Relaxed structures from a DFT study of the reaction O-H* + WF6 → O-WF5* + HF (first ligand exchange) on AlN(10-10), with one OH on each top Al and one H on each top N

They can include metastable forms and reference structures, such as a clean host or a free molecule. Learned potentials proposed many of the starting structures, and made any amorphous part.

A slab (Al48F5H23N48O12W), relaxed in r2SCAN+rVV10 with the first 66 atoms held:
137
Lattice="10.556 0 0 -4.6852 8.7729 0 0 0 30" pbc="T T F"
H 3.759 1.331 6
H 6.495 2.793 6.001
H -1.322 4.256 6
H 1.415 5.717 6.001
H 4.154 7.18 6
H -3.665 8.642 6.001
O 1.744 0.235 6.521
O 4.482 1.697 6.521
O 7.219 3.159 6.521
O -0.599 4.622 6.521
O 2.139 6.083 6.521
O 4.877 7.546 6.521
H 8.129 1.276 7.295
H 0.311 2.738 7.295
H 3.048 4.2 7.295
H 5.787 5.662 7.295
H -2.032 7.125 7.295
H 0.706 8.587 7.295
Al 1.382 0.71 8.15
N 8.305 0.917 8.241
Al 4.12 2.172 8.15
N 0.487 2.38 8.241
Al 6.857 3.634 8.15
N 3.225 3.842 8.241
Al -0.961 5.096 8.15
N 5.963 5.304 8.241
Al 1.777 6.558 8.15
N -1.856 6.766 8.241
Al 4.515 8.02 8.15
N 0.882 8.228 8.241
Al 6.636 0.75 9.088
N 3.014 0.944 9.072
Al -1.182 2.212 9.088
N 5.751 2.406 9.072
Al 1.556 3.675 9.088
N 8.489 3.868 9.072
Al 4.293 5.137 9.088
N 0.671 5.33 9.072
Al -3.525 6.599 9.088
N 3.409 6.792 9.072
Al -0.787 8.061 9.088
N -4.409 8.254 9.072
N 6.924 0.212 10.868
Al 2.738 1.462 10.861
N -0.894 1.675 10.868
Al 5.475 2.924 10.861
N 1.844 3.137 10.868
Al -2.343 4.386 10.861
N 4.582 4.599 10.868
Al 0.395 5.848 10.861
N -3.237 6.061 10.868
Al 3.133 7.31 10.861
N -0.499 7.523 10.868
Al -4.685 8.772 10.861
Al 5.278 0 11.768
N 1.645 0.212 11.762
Al 8.015 1.463 11.768
N 4.383 1.674 11.762
Al 0.197 2.925 11.768
N 7.121 3.137 11.762
Al 2.935 4.387 11.768
N -0.697 4.599 11.762
Al 5.673 5.849 11.768
N 2.041 6.061 11.762
Al -2.145 7.311 11.768
N 4.778 7.523 11.762
Al 1.369 0.73 13.553
N 8.295 0.944 13.553
Al 4.107 2.193 13.553
N 0.474 2.405 13.555
Al 6.842 3.656 13.553
N 3.212 3.867 13.553
Al -0.975 5.118 13.554
N 5.95 5.33 13.559
Al 1.765 6.581 13.552
N -1.87 6.791 13.564
Al 4.501 8.042 13.553
N 0.871 8.254 13.558
Al 6.65 0.734 14.456
N 3.016 0.939 14.452
Al -1.173 2.195 14.454
N 5.753 2.406 14.453
Al 1.567 3.656 14.452
N 8.487 3.871 14.456
Al 4.301 5.116 14.457
N 0.671 5.332 14.452
Al 7.039 6.575 14.463
N 3.41 6.792 14.451
Al -0.771 8.041 14.458
N -4.406 8.25 14.455
Al 10.539 0.023 16.231
N 6.93 0.218 16.235
Al 2.732 1.488 16.229
N 9.661 1.674 16.236
Al 5.464 2.945 16.237
N 1.845 3.135 16.23
Al 8.2 4.398 16.241
N 4.577 4.597 16.237
Al 0.397 5.865 16.236
Al 3.12 7.332 16.234
N 7.313 6.059 16.27
N -0.495 7.521 16.257
N 1.658 0.19 17.084
N 4.398 1.648 17.075
N 7.133 3.113 17.089
N -0.676 4.567 17.062
N 2.06 6.034 17.083
Al -2.139 7.311 17.121
N 4.791 7.506 17.079
Al 8.028 1.441 17.17
Al 0.215 2.89 17.151
Al 2.942 4.358 17.171
Al 5.653 5.826 17.18
Al 0.619 8.761 17.176
H 1.457 0.558 18.023
H 4.193 1.993 18.021
H 6.957 3.442 18.047
H -0.811 4.795 18.047
H 1.854 6.378 18.031
H 4.58 7.862 18.02
O 8.237 0.861 18.787
O 0.405 2.319 18.771
O 3.094 3.734 18.778
O 5.703 5.216 18.791
O -1.894 6.854 18.825
O 0.88 8.218 18.785
H 8.892 1.303 19.339
H 1.076 2.746 19.317
H 3.782 4.135 19.321
H 1.593 8.621 19.293
H 6.05 5.65 19.573
F -2.104 4.454 19.836
F 0.163 5.643 19.992
W -1.564 6.149 20.454
F -3.334 6.432 20.985
F -1.031 7.736 21.207
F -1.287 5.328 22.105

A slab (Al48F5H23N48O12W), relaxed in r2SCAN+rVV10 with the first 66 atoms held:
137
Lattice="10.556 0 0 -4.6852 8.7729 0 0 0 30" pbc="T T F"
H 3.759 1.331 6
H 6.495 2.793 6.001
H -1.322 4.256 6
H 1.415 5.717 6.001
H 4.154 7.18 6
H -3.665 8.642 6.001
O 1.744 0.235 6.521
O 4.482 1.697 6.521
O 7.219 3.159 6.521
O -0.599 4.622 6.521
O 2.139 6.083 6.521
O 4.877 7.546 6.521
H 8.129 1.276 7.295
H 0.311 2.738 7.295
H 3.048 4.2 7.295
H 5.787 5.662 7.295
H -2.032 7.125 7.295
H 0.706 8.587 7.295
Al 1.382 0.71 8.15
N 8.305 0.917 8.241
Al 4.12 2.172 8.15
N 0.487 2.38 8.241
Al 6.857 3.634 8.15
N 3.225 3.842 8.241
Al -0.961 5.096 8.15
N 5.963 5.304 8.241
Al 1.777 6.558 8.15
N -1.856 6.766 8.241
Al 4.515 8.02 8.15
N 0.882 8.228 8.241
Al 6.636 0.75 9.088
N 3.014 0.944 9.072
Al -1.182 2.212 9.088
N 5.751 2.406 9.072
Al 1.556 3.675 9.088
N 8.489 3.868 9.072
Al 4.293 5.137 9.088
N 0.671 5.33 9.072
Al -3.525 6.599 9.088
N 3.409 6.792 9.072
Al -0.787 8.061 9.088
N -4.409 8.254 9.072
N 6.924 0.212 10.868
Al 2.738 1.462 10.861
N -0.894 1.675 10.868
Al 5.475 2.924 10.861
N 1.844 3.137 10.868
Al -2.343 4.386 10.861
N 4.582 4.599 10.868
Al 0.395 5.848 10.861
N -3.237 6.061 10.868
Al 3.133 7.31 10.861
N -0.499 7.523 10.868
Al -4.685 8.772 10.861
Al 5.278 0 11.768
N 1.645 0.212 11.762
Al 8.015 1.463 11.768
N 4.383 1.674 11.762
Al 0.197 2.925 11.768
N 7.121 3.137 11.762
Al 2.935 4.387 11.768
N -0.697 4.599 11.762
Al 5.673 5.849 11.768
N 2.041 6.061 11.762
Al -2.145 7.311 11.768
N 4.778 7.523 11.762
Al 1.368 0.73 13.553
N 8.294 0.945 13.554
Al 4.107 2.194 13.552
N 0.474 2.405 13.555
Al 6.843 3.655 13.554
N 3.212 3.867 13.554
Al -0.975 5.118 13.553
N 5.95 5.328 13.558
Al 1.766 6.579 13.553
N -1.87 6.792 13.562
Al 4.5 8.042 13.552
N 0.872 8.253 13.557
Al 6.65 0.733 14.457
N 3.017 0.941 14.45
Al -1.172 2.194 14.456
N 5.752 2.405 14.453
Al 1.566 3.656 14.453
N -2.066 3.871 14.459
Al 4.302 5.115 14.458
N 0.669 5.33 14.453
Al 7.037 6.576 14.459
N 3.411 6.791 14.452
Al -0.77 8.043 14.455
N 6.147 8.251 14.453
Al 10.535 0.023 16.23
N 6.931 0.216 16.236
Al 2.732 1.492 16.228
N -0.896 1.68 16.241
Al 5.464 2.94 16.237
N 1.841 3.14 16.234
Al 8.201 4.397 16.242
N 4.579 4.594 16.238
Al 0.396 5.865 16.236
Al 3.125 7.332 16.236
N 7.315 6.056 16.262
N -0.494 7.52 16.251
N 1.656 0.195 17.06
N 4.399 1.642 17.081
N 7.135 3.108 17.085
N -0.684 4.581 17.093
N 2.06 6.034 17.078
Al -2.142 7.314 17.099
N 4.797 7.497 17.085
Al 8.029 1.437 17.173
Al 0.214 2.897 17.164
Al 2.944 4.36 17.171
Al 5.663 5.819 17.183
Al 0.62 8.753 17.178
H 1.451 0.548 18.003
H 4.186 1.974 18.031
H 6.927 3.445 18.033
H 1.858 6.395 18.02
H 4.605 7.853 18.031
H -0.827 4.861 18.068
O 8.236 0.86 18.789
O 0.399 2.329 18.783
O 3.081 3.751 18.782
O 5.772 5.143 18.77
O -1.938 6.937 18.831
O 0.895 8.166 18.773
H 8.957 1.213 19.322
H 1.132 2.671 19.307
H 3.786 4.116 19.328
H 1.599 8.571 19.293
H 6.118 5.558 19.561
F -4.047 8.003 19.878
F 2.93 0.513 19.978
W -2.309 7.582 20.48
F -3.021 5.959 21.057
F -0.696 7.136 21.229
F -2.843 8.36 22.089
